{"compound": "NaBaHfBiO6", "space_group": "F-43m, No. 216", "method": "GGA-PBE", "remark": "doubtful", "mean distance to the nearest neighbour [Å]": 2.254, "lattice constant a [Å]": 8.374, "mean distance from the Hf site to its 6 nearest neighbours [Å]": 2.072}
{"compound": "platinum(IV) selenide (PtSe2)", "system": "2D form", "method": "GGA-PBE", "mean distance to the nearest neighbour [Å]": 2.529, "height between the outermost atoms [Å]": 2.620, "lattice constant a [Å]": 3.748, "mean distance from the Se site to its 3 nearest neighbours [Å]": 2.529}
{"compound": "SrLa2HfO6", "space_group": "P21/c, No. 14", "system": "+3.6% shear strain between [001] and [010]", "method": "LDA", "mean distance to the nearest neighbour [Å]": 2.148, "shortest distance from Hf to its first shell of neighbours [Å]": 2.033, "longest distance from Hf to its first shell of neighbours [Å]": 2.097}
{"compound": "Pd2Ni2GeSi3", "space_group": "Pm, No. 6", "system": "+1.5% biaxial strain in the (010) plane, other dimensions held", "method": "r²SCAN", "mean distance to the nearest neighbour [Å]": 2.380, "shortest distance from Ge to its first shell of neighbours [Å]": 2.427, "longest distance from Ge to its first shell of neighbours [Å]": 2.780}
{"compound": "MgZnIn4O8", "space_group": "F-43m, No. 216", "system": "-3% biaxial strain in the (001) plane, other dimensions held", "method": "GGA-PBE", "mean distance to the nearest neighbour [Å]": 2.045, "shortest distance from Mg to its first shell of neighbours [Å]": 1.993, "longest distance from Mg to its first shell of neighbours [Å]": 1.993}
{"compound": "BiSb3Se6", "space_group": "R3m", "system": "+1.5% shear strain between [1-100] and [0001]", "method": "PBE+D3(BJ)", "mean distance to the nearest neighbour [Å]": 2.844, "shortest distance from Se to its first shell of neighbours [Å]": 2.798, "longest distance from Se to its first shell of neighbours [Å]": 3.060}
{"compound": "FeCo2Pd", "space_group": "P4mm, No. 99", "system": "+3.6% biaxial strain in the (110) plane, other dimensions held", "method": "GGA-PBE", "mean distance to the nearest neighbour [Å]": 2.539, "shortest distance from Fe to its first shell of neighbours [Å]": 2.572, "longest distance from Fe to its first shell of neighbours [Å]": 2.787}
{"compound": "In2AlP2As", "space_group": "Cm, No. 8", "system": "+2% uniaxial strain along [010], other dimensions held", "method": "GGA-PBEsol", "mean distance to the nearest neighbour [Å]": 2.459, "shortest distance from Al to its first shell of neighbours [Å]": 2.368, "longest distance from Al to its first shell of neighbours [Å]": 2.462}
{"compound": "1T-palladium ditelluride", "system": "-3% biaxial strain in the (0001) plane, other dimensions held", "method": "GGA-PBEsol", "mean distance to the nearest neighbour [Å]": 2.663, "shortest distance from Pd to its first shell of neighbours [Å]": 2.663, "longest distance from Pd to its first shell of neighbours [Å]": 2.663}
{"compound": "SrC2N2Se2", "space_group": "C2/c, No. 15", "system": "-3.6% uniaxial strain along [001], other dimensions held", "method": "GGA-PBEsol", "mean distance to the nearest neighbour [Å]": 1.558, "shortest distance from C to its first shell of neighbours [Å]": 1.187, "longest distance from C to its first shell of neighbours [Å]": 1.187}
{"compound": "ZrTaSi2", "space_group": "Amm2, No. 38", "system": "on the lattice of TiTaSi2", "method": "GGA-PBE", "mean distance to the nearest neighbour [Å]": 2.658, "mean distance from the Zr site to its 12 nearest neighbours [Å]": 2.837}
{"compound": "TiB", "space_group": "Pnma", "system": "+6.75% shear strain between [100] and [001]", "method": "GGA-PBE", "mean distance to the nearest neighbour [Å]": 2.071, "shortest distance from B to its first shell of neighbours [Å]": 1.806, "longest distance from B to its first shell of neighbours [Å]": 1.813}
{"compound": "Ca3SO6", "space_group": "P21/m", "system": "on the lattice of Pb3SO6", "method": "rev-vdW-DF2", "mean distance to the nearest neighbour [Å]": 1.833, "mean distance from the Ca site to its first shell of neighbours [Å]": 2.213}
{"compound": "InGaAs2", "space_group": "P3m1, No. 156", "system": "on the lattice of InGaP2", "method": "GGA-PBEsol", "mean distance to the nearest neighbour [Å]": 2.425, "mean distance from the As site to its 4 nearest neighbours [Å]": 2.454}
{"compound": "molybdic anhydride (MoO3)", "system": "2D form, -0.75% biaxial strain in its plane", "method": "GGA-PBEsol", "mean distance to the nearest neighbour [Å]": 1.759, "height between the outermost atoms [Å]": 6.330, "shortest distance from Mo to its first shell of neighbours [Å]": 1.672}
{"compound": "GaAlO3", "space_group": "Cm, No. 8", "system": "+2% biaxial strain in the (001) plane, other dimensions held", "method": "GGA-PBEsol", "mean distance to the nearest neighbour [Å]": 1.844, "shortest distance from O to its first shell of neighbours [Å]": 1.789, "longest distance from O to its first shell of neighbours [Å]": 2.118}
{"compound": "LaNi2P2", "space_group": "I4/mmm, No. 139", "system": "on the lattice of LaNi2Ge2", "method": "GGA-PBE", "mean distance to the nearest neighbour [Å]": 2.539, "mean distance from the P site to its 5 nearest neighbours [Å]": 2.456}
{"compound": "InAl3P4", "space_group": "Amm2, No. 38", "system": "on the lattice of InAl3As4", "method": "GGA-PBE", "mean distance to the nearest neighbour [Å]": 2.495, "mean distance from the P site to its 4 nearest neighbours [Å]": 2.531}
{"compound": "WNbS4", "system": "2D form", "method": "GGA-PBE", "mean distance to the nearest neighbour [Å]": 2.431, "height between the outermost atoms [Å]": 3.137, "lattice constant a [Å]": 3.273, "lattice constant b [Å]": 5.685, "mean distance from the Nb site to its 6 nearest neighbours [Å]": 2.467}
{"compound": "chromium aluminium carbide (Cr2AlC)", "space_group": "P63/mmc, No. 194", "system": "on the lattice of V2AlC", "method": "GGA-PBE", "mean distance to the nearest neighbour [Å]": 2.188, "mean distance from the Cr site to its 3 nearest neighbours [Å]": 1.990}
{"compound": "ScZnInO4", "space_group": "R3m, No. 160", "system": "+3% biaxial strain in the (0001) plane, other dimensions held", "method": "GGA-PBEsol", "mean distance to the nearest neighbour [Å]": 2.069, "shortest distance from Zn to its first shell of neighbours [Å]": 1.993, "longest distance from Zn to its first shell of neighbours [Å]": 2.089}
{"compound": "NiAgIn4", "space_group": "I422", "system": "+1% biaxial strain in the (001) plane, other dimensions held", "method": "GGA-PBE", "mean distance to the nearest neighbour [Å]": 2.857, "shortest distance from In to its first shell of neighbours [Å]": 2.917, "longest distance from In to its first shell of neighbours [Å]": 3.642}
{"compound": "Sn5SiGe6", "space_group": "P31m, No. 157", "system": "+4.5% shear strain between [1-100] and [11-20]", "method": "r²SCAN", "mean distance to the nearest neighbour [Å]": 2.538, "shortest distance from Ge to its first shell of neighbours [Å]": 2.407, "longest distance from Ge to its first shell of neighbours [Å]": 2.699}
{"compound": "ZrS2", "system": "sheet, -0.75% uniaxial strain along a shortest lattice vector", "method": "GGA-PBE", "mean distance to the nearest neighbour [Å]": 2.569, "height between the outermost atoms [Å]": 2.910, "shortest distance from Zr to its first shell of neighbours [Å]": 2.569, "longest distance from Zr to its first shell of neighbours [Å]": 2.576, "transverse strain in the plane [%]": 0.145}
{"compound": "W3SnS5Se3", "space_group": "P3m1, No. 156", "system": "-4.5% uniaxial strain along [11-20], other dimensions held", "method": "PBE+D3(BJ)", "mean distance to the nearest neighbour [Å]": 2.482, "shortest distance from W to its first shell of neighbours [Å]": 2.403, "longest distance from W to its first shell of neighbours [Å]": 2.536}
{"compound": "Sb2OSe2", "space_group": "P4/nmm, No. 129", "system": "-3% uniaxial strain along [100], other dimensions held", "method": "PBE+D3(BJ)", "mean distance to the nearest neighbour [Å]": 2.490, "shortest distance from O to its first shell of neighbours [Å]": 2.280, "longest distance from O to its first shell of neighbours [Å]": 2.318}
{"compound": "Hg3SeTe2", "space_group": "P3m1, No. 156", "system": "-3.6% uniaxial strain along [0001], other dimensions held", "method": "GGA-PBEsol", "mean distance to the nearest neighbour [Å]": 2.709, "shortest distance from Te to its first shell of neighbours [Å]": 2.762, "longest distance from Te to its first shell of neighbours [Å]": 2.786}
{"compound": "HfPtTe4", "space_group": "P2/m, No. 10", "system": "on the lattice of MoPtTe4", "method": "rev-vdW-DF2", "mean distance to the nearest neighbour [Å]": 2.752, "mean distance from the Hf site to its 6 nearest neighbours [Å]": 2.850}
{"compound": "HfTiVN3", "space_group": "P3m1", "system": "on the lattice of HfTiNbN3", "method": "GGA-PBE", "mean distance to the nearest neighbour [Å]": 2.187, "mean distance from the V site to its 6 nearest neighbours [Å]": 2.175}
{"compound": "Pt3Ni3GeSi5", "space_group": "Pm", "system": "+3.6% shear strain between [010] and [001]", "method": "GGA-PBEsol", "mean distance to the nearest neighbour [Å]": 2.381, "shortest distance from Si to its first shell of neighbours [Å]": 2.313, "longest distance from Si to its first shell of neighbours [Å]": 3.091}
{"compound": "BiSbTe3", "space_group": "R3m, No. 160", "system": "+2.25% shear strain between [11-20] and [1-100]", "method": "PBE+D3(BJ)", "mean distance to the nearest neighbour [Å]": 3.052, "shortest distance from Sb to its first shell of neighbours [Å]": 2.999, "longest distance from Sb to its first shell of neighbours [Å]": 3.169}
{"compound": "MgZnSi2O6", "space_group": "Cm, No. 8", "system": "on the lattice of MgZnGe2O6", "method": "GGA-PBEsol", "mean distance to the nearest neighbour [Å]": 1.737, "mean distance from the Si site to its 4 nearest neighbours [Å]": 1.690}